A dilute As dopant in TiFeGe2 [Pbam] was studied in DFT-r2SCAN, where its heat of solution of As equals -0.32 eV, its heat of solution of As at saturation equals 0.36 eV and its change of volume by one atom of As equals 0.6 Å³.
Within DFT-r2SCAN, a dilute As dopant in NiPdSi2 [Pmc21] is found to have a heat of solution of As of 0.60 eV, a heat of solution of As at saturation of 0.76 eV, a change of volume by one atom of As of 3.9 Å³ and an excess of the heat at saturation over that from the element of 0.16 eV.